Simulation summary

In₂UBr₂Cl₄ in C2/m
functional: r2SCAN+U shifted to the HSE06 gap
long-wavelength refractive index: 1.90
electronic dielectric constant: 3.60
589 nm refractive index: 1.96
Δn(λ → ∞): 0.101
Δn at 589 nm: 0.124
Abbe number V_d: 20

KPtAtO₆ in P312
functional: r2SCAN shifted to the HSE06 gap
long-wavelength refractive index: 2.33
electronic dielectric constant: 5.42
589 nm refractive index: 3.01
Δn(λ → ∞): 0.559
Δn at 589 nm: 1.363
energy at which direct absorption first reaches 1 per micrometre: 2.34 eV

Rb3Mg2NpSe6 in C2/m
functional: r2SCAN+rVV10 shifted to the HSE06 gap
long-wavelength refractive index: 2.46
electronic dielectric constant: 6.03
589 nm refractive index: 2.84
Δn(λ → ∞): 0.225
Δn at 589 nm: 0.663
energy at which direct absorption first reaches 1 per micrometre: 1.60 eV

C₈H₁₂N₂O₄ in P1̄
functional: r2SCAN+rVV10 shifted to the HSE06 gap
long-wavelength refractive index: 1.62
electronic dielectric constant: 2.63
589 nm refractive index: 1.64
Δn(λ → ∞): 0.098
Δn at 589 nm: 0.101
Abbe number V_d: 40

Ce₂Hf₂O₅Se₂ in I4/mmm
functional: r2SCAN shifted to the HSE06 gap
long-wavelength refractive index: 2.18
electronic dielectric constant: 4.77
589 nm refractive index: 2.28
Δn(λ → ∞): 0.073
Δn at 589 nm: 0.178
energy at which direct absorption first reaches 1 per micrometre: 2.32 eV

C₁₃H₁₀CuN₂O₆ in P1̄
functional: r2SCAN+rVV10 shifted to the HSE06 gap
long-wavelength refractive index: 1.82
electronic dielectric constant: 3.30
589 nm refractive index: 1.87
Δn(λ → ∞): 0.435
Δn at 589 nm: 0.497
Abbe number V_d: 21

KPbPmBr₆ in P3̄1c
functional: r2SCAN+rVV10 shifted to the HSE06 gap
long-wavelength refractive index: 1.88
electronic dielectric constant: 3.53
589 nm refractive index: 1.94
Δn(λ → ∞): 0.045
Δn at 589 nm: 0.054
Abbe number V_d: 22

K3Au3Sb2 in R-3m
functional: r2SCAN shifted to the HSE06 gap+SOC
long-wavelength refractive index: 3.23
electronic dielectric constant: 10.4
589 nm refractive index: 4.53
Δn(λ → ∞): 0.126
Δn at 589 nm: 0.711
energy at which direct absorption first reaches 1 per micrometre: 1.15 eV